DFT results

With HSE06-D3//r2SCAN+rVV10, we obtain for EtSH adsorbed on bare bixbyite Y2O3(111) (coverage 0.52 per nm², reacted: split into C2H5S (on Y) and H (on O), 1 S-H bond opened) (remark: not checked against measurements; other products may be lower) a reactive chemisorption energy, gas-phase reference (negative = exothermic) of -2.91 eV.
Calculations on InMe3 adsorbed on Si(111), with one Cl on each top Si atom (coverage 0.87 per nm², reacted: split into InC2H6Cl (with Cl from the surface, unbound) and CH3 (on Si), 1 In-C bond opened) with ωB97M-V//r2SCAN+rVV10 (remark: not checked against measurements; other products may be lower) yield a reactive chemisorption energy, gas-phase reference (negative = exothermic) of -1.54 eV.